Calculated properties

At the vdW-DF2 level, La2Ir3CoSi4 (P-4m2) shows a density of states within about 0.4 eV of the Fermi level of 0.515 states/eV per atom.

At the DFT-r2SCAN level, a neutral Mg-on-Ge antisite (4-fold site) in Sr2Mg4InGe3 (#115) (supercell size: 30 atoms) shows a density of states within about 0.4 eV of the Fermi level of 0.234 states/eV per atom.

At the optB88-vdW level, the (11-20) CsMnInCl6 surface (#149) (13.1 Å thin film) shows an electron affinity of 4.2 eV.

At the HSE06+D3(BJ) level, BaBi2O4 (#12) shows a calculated smallest direct gap of 3.768 eV.

At the r2SCAN+rVV10+SOC level, Ag replacing In in Hf2Nb2In (#139) (substitution level 1/5) (remark: doubtful: it includes the strain energy of another functional's geometry) shows a substitution energy of 0.7 eV.

At the HISS level, Fe substituting for W (next to 1 S) in NbW3S4Te4 (Pm) (1 in 6) shows a net spin moment of the cell of 2 μB and a largest spin moment on one atom of 3.193 μB.

According to DFT-r2SCAN, a neutral C vacancy in Si11C (P-4m2) (48-atom cell) has a mean outward shift of the defect site's first shell of neighbours of 0.072 Å and a largest shift of a host atom of 0.317 Å.

At the DFT-PBEsol level, Zr replacing Hf (8-fold site) in Hf5Sn3 (#193) (substitution level 1/20) shows a density of states within about 0.4 eV of the Fermi level of 0.605 states/eV per atom.

At the HISS level, the (010) YHOSe surface (#11) (11.8 Å thin film) shows a calculated smallest direct gap of 3.861 eV.

According to SevenNet-l3i5 (machine-learned potential), a neutral As interstitial in zinc-blende aluminum arsenide (#216) (Al-rich limit, 32-atom supercell) has a formation energy of 3.5 eV.

According to DFT-r2SCAN, Pt4Co (I4/m) has a magnetic moment of 0.7 μB/atom.

At the DFT-r2SCAN level, a neutral vacancy on the Sn sublattice (site 2 of 2) in Ag12InSn3 (#123) (supercell size: 32 atoms) (remark: doubtful) shows a density of states within about 0.4 eV of the Fermi level of 0.311 states/eV per atom.

According to DFT-HSE06, Ga substituting for Pt in PdPtSn (P-62m) (1 in 9) has a density of states within about 0.4 eV of the Fermi level of 0.203 states/eV per atom.

At the DFT-r2SCAN level, MgAgZn2 (#139) shows a density of states within about 0.4 eV of the Fermi level of 0.251 states/eV per atom.

At the DD-r2SCANH level, Pb substituting for In in AgInGeS4 (I-4) (1 in 5) shows a calculated widest gap near the Fermi level of 1.224 eV, a calculated gap between filled and empty levels of 0.996 eV, a net spin moment of the cell of 0.999 μB and a largest spin moment on one atom of 0.143 μB.

According to DFT-PBEsol, a thin (100)-oriented layer of Rb2AuCuTe2 (thickness t ≈ 8 Å (ordered-cell indices)) (remark: doubtful) has a share of 589 nm light that the free film absorbs of 2.588 %.

According to DFT-PBEsol, Ru replacing Mo in ZrMo2N3 (#193) (substitution level 1/12) has a density of states within about 0.4 eV of the Fermi level of 0.474 states/eV per atom.

At the DFT-r2SCAN level, a neutral O vacancy (next to 1 Ru) in LiBa3Ru2O9 (P-3m1) (30-atom cell) shows a density of states within about 0.4 eV of the Fermi level of 0.639 states/eV per atom.

At the DFT-HSE06 level, Ag replacing Cu (site 1 of 3) in PdCu5 (#65) (substitution level 1/30) shows a density of states within about 0.4 eV of the Fermi level of 0.225 states/eV per atom.

According to r2SCAN+rVV10, Mn2CuAs2O8 (#2) has a magnetic moment of 0.8 μB/atom.

According to r2SCAN+SOC, a neutral Al-on-Sn antisite in La5Al2Sn (I4/mcm) (32-atom cell) has a density of states within about 0.4 eV of the Fermi level of 1.019 states/eV per atom.

At the DFT-HSE06 level, the (110) surface of half-Heusler MgPdSb (F-43m) (6.6 Å film) shows a calculated band gap of 0.0 eV.

According to DFT-r2SCAN, S replacing O in calcium iridate (#182) (substitution level 1/18) has a density of states within about 0.4 eV of the Fermi level of 0.393 states/eV per atom.

According to PBEsol+SOC, RhCo3 (Pm-3m) has a magnetic moment of 1.4 μB/atom.

At the DFT-HSE06 level, the (11-20) CuTiGe surface (#186) (8.1 Å thin film) shows a calculated band gap of 0.0 eV.

According to rVV10, PtNb2S4Se2 (C2/m) has a volume of 21 Å³/atom.

At the rVV10 level, WMoS2Te2 (#6) (remark: doubtful) shows an electron effective mass of 0.86 m_e.

At the vdW-DF-C09 level, a neutral Zn vacancy in LaAuZnAs2 (P3m1) (45-atom cell, from the pure elements) (remark: doubtful: it includes the strain energy of another functional's geometry) shows a formation energy of 1.1 eV.

At the DFT-r2SCAN level, ordered Ta2W0.5Mo2.5 (#123) shows a density of states within about 0.2 eV of the Fermi level of 0.527 states/eV per atom.

At the DFT (LDA) level, Lu replacing Pt (site 1 of 3) in platinum(II) sulfide (#84) (substitution level 1/16) (remark: doubtful: it includes the strain energy of another functional's geometry) shows a substitution energy of -2.6 eV.

According to DFT-PBEsol, CsNa2F3 (#71) has a lattice constant a of 3.878 Å, a lattice constant b of 4.568 Å and a lattice constant c of 11.71 Å.

At the optPBE-vdW level, the (11-20) surface of SrNi2F6 (P-31m) (10.4 Å film) (remark: doubtful: it includes the strain energy of another functional's geometry) shows a surface energy of 0.8 J/m2.